Computed values

## orthorhombic Ba<sub>3</sub>Cu<sub>2</sub>Ge<sub>2</sub> (Immm, no. 71)
r2SCAN+rVV10 results
total magnetic moment per atom: 0.00 Bohr magnetons per atom

## cubic Ru<sub>3</sub>Sb<sub>3</sub>Sn<sub>4</sub> (Im-3m, no. 229)
r²SCAN results
total magnetic moment per atom: 0.00 Bohr magnetons per atom

## triclinic AuBa<sub>24</sub>In<sub>16</sub>P<sub>31</sub> (P1, no. 1)
r²SCAN results
total magnetic moment per atom: 0.00 Bohr magnetons per atom

## triclinic BHg<sub>23</sub>LiMg<sub>7</sub>S<sub>32</sub> (P1, no. 1)
HSEsol results
total magnetic moment per atom: 0.00 Bohr magnetons per atom

## orthorhombic H<sub>2</sub>O<sub>15</sub>Zr<sub>8</sub> (Pmm2, no. 25)
r²SCAN results
total magnetic moment per atom: 0.00 Bohr magnetons per atom

## orthorhombic GeKO<sub>2</sub>Te<sub>2</sub>Ti<sub>4</sub> (Amm2, no. 38)
r²SCAN results
total magnetic moment per atom: 0.00 Bohr magnetons per atom

## ThBaAs2 (R-3m, rhombohedral)
HSE results
total magnetic moment per atom: 0.00 Bohr magnetons per atom

## orthorhombic GaMn<sub>2</sub>Pt<sub>5</sub> (Pbam, no. 55)
r²SCAN results
total magnetic moment per atom: 0.00 Bohr magnetons per atom

## PdIn (Pm-3m)
r²SCAN results
total magnetic moment per atom: 0.00 Bohr magnetons per atom

## tetragonal BrCl<sub>2</sub>In (P4<sub>2</sub>/mnm, no. 136)
r2SCAN+rVV10 results
total magnetic moment per atom: 0.00 Bohr magnetons per atom

## trigonal AsCdSeY (P-3, no. 147)
r2SCAN+rVV10 results
total magnetic moment per atom: 0.00 Bohr magnetons per atom

## tetragonal AuHgPd<sub>2</sub> (P4/mmm, no. 123)
r²SCAN results
total magnetic moment per atom: 0.00 Bohr magnetons per atom